According to r²SCAN+rVV10, orthorhombic V$_{4}$CrMo$_{3}$ (Fmmm) has a volume of 13.8 Å³ per atom.